First-principles data

CuZn2Al (I4/mmm) by DFT (PBEsol) -> bulk modulus 106 GPa
Ba₃Ag₅ (Cmcm, No. 63) by MACE-MPA-0 (machine-learned potential) -> bulk modulus 21 GPa
Fe2Co2Ge (R-3m) by DFT (PBEsol) -> bulk modulus 208 GPa
Pt₇ZnCu (P312, No. 149) by PET-OMAD-S (machine-learned potential) -> bulk modulus 237 GPa
Ba₂MgF₆ (P-3m1, No. 164) by DFT (PBEsol) -> bulk modulus 78 GPa
Ca₃PdAl₃Ge₂ (P-62m, No. 189) by HSE06 hybrid DFT -> bulk modulus 70 GPa
CsRbNa₂Cd₂O₄ (C2, No. 5) by SevenNet-0 (machine-learned potential) (remark: doubtful: the cell is unstable against strain in DFT) -> bulk modulus 42 GPa
In8Ge2Sb4SeS (Amm2) by PET-OMat-S (machine-learned potential) -> bulk modulus 40 GPa
FeIr₃Rh₁₂ (P4/mmm, No. 123) by MACE-MPA-0 (machine-learned potential) -> bulk modulus 306 GPa
L12 MgPt₃ by r2SCAN meta-GGA -> bulk modulus 206 GPa
YbNbO4 (I41/amd) by HSE06 hybrid DFT -> bulk modulus 147 GPa
BaAuSbSe3 (P21/m) by PET-MAD-S 1.6 (machine-learned potential) -> bulk modulus 36 GPa